DFT results

Compound & Symmetry & Theory & Remark & Mixing enthalpy with respect to C2/m Ag$_2$VPO$_6$ and C2/m Ag$_2$TaPO$_6$ [meV/atom] \\
\hline
monoclinic VTaAg$_4$P$_2$O$_{12}$ & Cm & PET-MAD-S 1.6 (machine-learned potential) & doubtful: the cell and its end members may not have kept one structure & 5.274 \\